First-principles data

[r2SCAN-D4//ωB97X-D3(BJ)] gas-phase ion-pair formation e⁻ + Pt(MeCp)Me2(NH2) → Pt(MeCp)Me2⁺ + NH2⁻ + e⁻ (remark: not checked against measurements): 0 K thermochemical threshold energy = 8.13 eV
[HSE06 (partly with r2SCAN force constants) + T-matrix and Boltzmann transport] ZnTe (space group F-43m), Ge on Te's site, charge -2, no free-carrier scattering, 1e20 defects/cm³ (remark: the same calculation in r2SCAN missed its lab check on dopants that give free carriers; the defect's scattering is probably a little low; the change in the bonds probably reaches beyond the atoms calculated): suppression of the phonon thermal conductivity at 300 K = 19 %, extra thermal resistivity at T = 300 K = 13 m K/kW
[r2SCAN+rVV10] bare (111) surface of bixbyite In₂O₃, band of the In-O stretch of O bonded to In and Mo (2 modes per cell) at the reacting site after the step MoO2Cl2 → MoO2Cl* + Cl*, cell covering 1.8 square nanometres (remark: other bonds also changed, which the equation doesn't show; noisy force constants; the product may have lower forms): k∥ (Cartesian, interatomic, along the bond) = 1.5 eV/Å²
[r2SCAN with semicore states] amorphous In-Ga-Zn oxide (In:Ga:Zn = 3:1:1), O atom (bonded to 3 In at 2.06 to 2.08 Å), defect-free, quenched sample 5 (remark: such values missed their lab check; a learned potential made the glass): ¹⁷O QCC (C_Q) = 3.13 MHz